## (101)-oriented alpha-cristobalite SiO2 with 4.9 Q3 Si-OH surface sites per nm², band of the Si-O stretch of OH bonded to Si (mixed with the motion of the slab's own bonds; bend of OH bonded to Si; the higher in wavenumber of 2 such; 4 modes per cell) at the reacting site after the step O-H* + MoCl5 → O-MoCl4* + HCl, in-plane cell area of 1.6 nm²
DFT (PBEsol) results
remark: the product may have lower forms
⟨d⟩ of the stretching bonds: 1.628 Å

## intermetallic RuTi (Pm-3m, #221), Cd replacing Ti, Δμi ≤ 0 and vacancy E_f ≥ 0 as the only bounds on the rich limits, no limits from other compounds
r2SCAN meta-GGA results
remark: not checked against measurements; may not be converged with the cell's size
solution energy of Cd under Ru-rich conditions, relative to bulk Cd: 0.41 eV
solution energy of Cd under Ti-rich conditions, relative to bulk Cd: 2.11 eV

## hydroxylated wurtzite ZnO(10-10), with 3.0 terminal OH, 3.0 bridging OH and 3.0 H2O per nm², surface O atom (bonded to Zn, and to Si of the adsorbate; accepting an H bond from O; level with the adsorbate-free surface's top heavy atom) beside the adsorbed product of the step O-H* + SiCl4 → O-SiCl3* + HCl, coverage 0.75 per nm²
r2SCAN ΔSCF on r2SCAN+rVV10 geometries results
remark: its lab check passed, but had no case like this; the product may have lower forms
binding energy Eb of the oxygen 1s level with respect to the vacuum level of the surface without adsorbates (calibrated to one measured line): 535.76 eV
EB(O 1s) − EB(substrate O 1s): 0.81 eV
ΔBE_initial(O 1s) vs. substrate peak: -0.15 eV
final-state relaxation term in BE(O 1s) − BE(substrate O 1s): 0.96 eV

## SnF4(001), reaction Sn* + 4 F* + 4 SiBr4(g) → Sn vacancy + SnBr4(g) + 4 SiFBr3(g) at a top Sn atom (originally bonded to 6 F), 1.65 nm² cell
ωB97M-V//r2SCAN+rVV10 results
remark: r2SCAN+rVV10 missed its lab check on which materials etch
overall reaction energy, normalised to the number of atoms removed: -0.09 eV

## a-In–Ga–Zn–O with cation ratio In:Ga:Zn = 1:3:6, Zn atom (bonded to 4 O; 3.97 Å from the defect) at interstitial H (charge +1; as a hydroxyl; nearest metals Zn at 2.3 Å, Ga at 2.5 Å, Ga at 2.6 Å, Zn at 2.7 Å and Ga at 3.1 Å)
r2SCAN meta-GGA results
remark: not checked against measurements; a learned potential made the glass; without the cell's charged background, about 0.2 eV higher per unit of positive charge; with the core hole its sign may differ
Zn 1s binding energy shift without final-state effects, relative to the Zn average in the defect-free film: 0.07 eV
Zn 1s BE shift (initial state only, same atom, defective minus pristine): 0.00 eV

## the reactant complex of the gas-phase ligand exchange Hf(CH3)2I2 + Al(CH3)3 → Hf(CH3)3I + Al(CH3)2I, singlet
ωB97X-D3(BJ) results
C-Al Mayer bond order (extra bond between the reactants): 0.73
net Hirshfeld charge on the first reactant moiety: -0.10 e

## gaseous Zr(OMe)4(NCMe), name: (acetonitrile)tetramethoxozirconium
ωB97M-V//ωB97X-D3(BJ) results
remark: not checked against measurements
ionization energy without geometry relaxation: 8.91 eV
ionization energy (adiabatic): 7.84 eV
VDE of the rearranged anion: 2.57 eV

## bare hexagonal La2O3(0001), Cl atom (bonded to 2 La of the surface) of reacted Si2Cl6 (split into Cl4Si2 (on La and O) and 2 × Cl (on La)), coverage 0.83 per nm²
r2SCAN on r2SCAN+rVV10 geometries results
remark: other products may be lower; a little less sure, as it converged slowly
Bader atomic charge q(Cl) in the core-hole final state, hole charge counted: 0.01 e
Bader electron gain ΔN of the adsorbate in response to core ionization (overestimates the transferred charge): 0.17

## B diffusion toward the bulk at the Mo(111) surface, B at 1.9 at./nm², from its strongest binding site on the surface to its strongest within 2.15 Å below it
rev-vdW-DF2 results
remark: not checked against measurements; a whole plane shifted sideways, so it may depend on the slab's size
overall energy barrier without zero-point correction: 2.33 eV
ΔZPE‡: 0.04 eV
pre-exponential factor k0 of the rate coefficient at 300 °C: 8.7e+11 s⁻¹

## amorphous HfO2 film on amorphous In3GaZn2O8, In atom (bonded to 5 O at 2.09 to 2.25 Å; 2.4 Å from the defect's centre; 0.5 Å into the amorphous In3GaZn2O8 from the interface) at an O vacancy with added 2 H (charge +4; 2.1 Å into the amorphous In3GaZn2O8 from the interface) in a stack
HSE06 ΔSCF results
remark: atoms' shifts narrowly missed their lab check; one small model of the interface; includes a wider rearrangement of the stack; the passivant doesn't stay bonded at the defect
In 3d core-level shift with respect to the mean binding energy in the interior of a-In3GaZn2O8 without the defect: 1.45 eV

## ordered GeSe0.25S0.75 (P-1, #2), Sb replacing Se, alloy with ordered site occupancies
HSE06 hybrid DFT results
remark: a charge may not be stable; not checked against measurements
(+/3+) CTL above the VBM: 0.05 eV
(+/3+) CTL below the CBM: 1.59 eV

## freestanding (10-10)-oriented film of wurtzite AlN (P63mc, 6 cation layers thick), 3×2 lateral cell (92 Å²), no adsorbates, 1 substitutional Sc at Al sites, dopants in the subsurface cation layer
LDA on r2SCAN+rVV10 geometries results
remark: the same calculation in r2SCAN+rVV10 missed its lab check
Sc segregation energy relative to the central layer of the film, negative for favorable segregation: -0.109 eV per Sc